Crystal, Case, Theory, Remark, Result
capture of a free electron by vapor-phase RhO(OH) with dissociation to RhO⁻ + OH, -, CCSD(T)//ωB97X-D3(BJ), not checked against measurements; some of this molecule's thresholds have a large triples correction; spin-contaminated, thermodynamic energy threshold E_thr at 0 K 1.68 eV
reactant complex of the gas-phase reaction Ru(C2H5)Cp(CO) + Si(OH)(CH3)(OSiH3)2 → RuH(OSi(CH3)(OSiH3)2)(C2H5)Cp(CO), singlet; second reactant: a molecular model of a silanol beside a methyl; surface modeled: a low-k organosilicate, ωB97X-D3(BJ), -, molar entropy at 298 K and 1 bar referenced to the isolated reactants -207.4 J/(mol K); Hirshfeld fragment charge (first reactant) 0.13 e